DFT results

PBEsol gives one adsorbed N atom on an Cu(111) substrate (remark: the same calculation in r2SCAN+rVV10 missed its lab check on barriers) an E$_d$ (hopping, easiest direction) of 0.286 eV.